According to HSE06 hybrid DFT, the (210) twin boundary in monoclinic HfO2 (remark: from thin grains and few k-points, so it can be tenths of an eV off; the two grains' band edges are offset, which narrows the gap; a lower structure may exist) has a calculated electronic band gap of 5.32 eV, an EHO − E_VBM(bulk) of 0.00 eV and a lowest unoccupied level measured from the bulk CBM of -0.07 eV.